Within r2SCAN, CaFeNiGe2 [I-4m2] is found to have a formation energy per atom of -0.41 eV atom⁻¹. Within r2SCAN, Sc<sub>3</sub>Zn<sub>5</sub> [I4/mmm] is found to have an ε<sub>2</sub> at 3 eV excluding the intraband (Drude) term of 16 and an ε<sub>2</sub> at 5 eV excluding the intraband (Drude) term of 8.9.